DFT results

| Formula | Case | Method | Remark | ΔrE for separately adsorbed species [eV] |
|---|---|---|---|---|
| reaction Ru(C6H6)(chd)* + O* → Ru(cyclo[CCHCHCHCHCH])(chd)* + OH* on Ru(10-15) | chd: 1,3-cyclohexadiene | r2SCAN+rVV10//rev-vdW-DF2 | this method puts whole depositions too far uphill | -1.62 |